{"compound": "La2Au6Al", "space_group": "P-3m1", "system": "neutral H interstitial, 27-atom cell", "method": "HSE06", "density of states within about 0.4 eV of the Fermi energy [states/eV per atom]": 0.370}
{"compound": "B2 Ca1 Ni7 Sr2", "space_group": "C2/m", "system": "Pt_Ni defect (6-fold site), 1 out of 21", "method": "HSE06", "density of states within about 0.4 eV of the Fermi energy [states/eV per atom]": 0.229}